DFT results

According to MS2, Pt2Ru (space group Immm, #71) has a N(E) within ~0.4 eV of EF of 1.326 states/eV per atom. At the DFT (LDA) level, a neutral Cs monovacancy in Y3Cs3N2 (space group P-62m, #189) (24-atom host supercell) shows a N(E) within ~0.4 eV of EF of 0.897 states/eV per atom. According to DFT-PBEsol, a neutral Mo monovacancy in MoWN2 (space group Pmc21, #26) (32-atom host supercell) has a N(E) within ~0.4 eV of EF of 0.411 states/eV per atom. At the PBE+D3(BJ) level, P substituting for Se (site 4 of 6) in NbWSe3Te (space group Pm) (16.7% P) shows a N(E) within ~0.4 eV of EF of 0.420 states/eV per atom. According to DFT-r2SCAN, Nb2Mo2Se5S (space group Pm) has a N(E) within ~0.4 eV of EF of 0.374 states/eV per atom and an energy of mixing ΔE_mix (reference states: NbMoSe3 and NbMoS3, both in space group P21/m) of 26.64 meV per atom. According to DFT-r2SCAN, Ta3VW2N6 (space group Pmm2) has a N(E) within ~0.4 eV of EF of 0.338 states/eV per atom. At the DFT-r2SCAN level, AgTi (space group P4/nmm, #129) shows a N(E) within ~0.4 eV of EF of 0.448 states/eV per atom. According to WC, NiZnS4 (space group P21/c) has a N(E) within ~0.4 eV of EF of 0.480 states/eV per atom. According to DFT-PBE, a Hf substitutional on Ti in NbTiGe4 (space group C2, #5) (1 of 5 replaced) has a N(E) within ~0.4 eV of EF of 0.504 states/eV per atom. At the DFT-PBE level, a neutral Al monovacancy in Al3AuHf2 (space group R-3m, #166) (24-atom host supercell) shows a N(E) within ~0.4 eV of EF of 0.755 states/eV per atom. At the DFT (LDA) level, AlGa3N3As (space group P3m1, #156) (remark: doubtful) shows a N(E) within ~0.4 eV of EF of 0.109 states/eV per atom. According to DFT-PBE, B82-Zr2Al (space group P63/mmc) has a N(E) within ~0.4 eV of EF of 0.914 states/eV per atom.